First-principles data

Hf₂PdH₂ [I4/mmm, no. 139], (001) biaxial strain, ε_∥ = +3%, ε_⊥ = 0 / PBE / density of states N(E) averaged over approximately E_F ± 0.2 eV: 0.731 states/eV per atom / mean in-plane stress σ_∥ (positive = tensile): 7.801 GPa
InGaSiO₄ [C2/m, no. 12] / PBEsol / volume: 14.4 Å³/atom
Mo4SSeTe6, sheet, -3% biaxial strain in its plane / PBEsol / calculated bandgap energy: 0.00 eV
Al₃B₃N₄As₂ [P3m1, no. 156], lattice parameters set to Al₃B₃N₄P₂ values / optB88-vdW / density of states N(E) averaged over approximately E_F ± 0.4 eV: 0.126 states/eV per atom
ordered W₀.₂Mo₀.₈C [Amm2, no. 38], biaxial ε_∥ = +1.6%, (001) plane / MACE-MPA-0 (machine-learned potential) / ΔE vs. the undeformed cell: 12.05 meV per atom / mean in-plane stress σ_∥ (positive = tensile): 11.58 GPa
ordered Ge₀.₅SiSn₀.₅C [P3m1, no. 156], biaxial ε_∥ = +1.2%, (0001) plane / PBEsol / lattice parameter a: 3.530 Å / lattice constant c: 8.701 Å / ρ: 4.801 g/cm^3 / average nearest-neighbor distance ⟨d_NN⟩: 1.997 Å / d_min(Si–first shell): 1.863 Å / maximum first-shell bond length around silicon: 2.111 Å
ordered CdSe₀.₅S₀.₅ [P4̄m2, no. 115] / rev-vdW-DF2 / calculated minimum vertical band gap: 0.580 eV
Heusler TiFe₂Sn, biaxial ε_∥ = -1%, (001) plane / CHGNet 0.3.0 (machine-learned potential) / ΔE vs. the undeformed cell: 0.943 meV per atom / mean in-plane stress σ_∥ (positive = tensile): -0.897 GPa